ZrAg2 (I4/mmm) (on the lattice of YAg2) was studied in r2SCAN, where its DOS near E_F (about ±0.2 eV) equals 0.598 states/eV per atom, its avg. Fermi velocity v_F equals 2.232 10⁵ m/s, its direction-averaged ω_p equals 1.912 eV, its bare in-plane plasma frequency ω_p,ab equals 2.099 eV, its ħω_p,c equals 1.470 eV and its (ρλ)_avg over directions equals 39.66 10⁻¹⁶ Ω m².
AgLiTe (Pnma) (keeping the NaLiTe lattice) was studied in HSE06, where its computed minimum vertical band gap equals 1.591 eV.
BaPb3Ga4O10 (P1) was studied in PBEsol, where its average volume per atom equals 15.3 Å3/atom.
TaNb2Mo5 (I4/mmm) (-1.5% equibiaxial strain in (001)) was studied in PET-OMat-S (machine-learned potential), where its elastic strain energy equals 9.613 meV per atom and its mean in-plane stress (negative in compression) equals -6.333 GPa.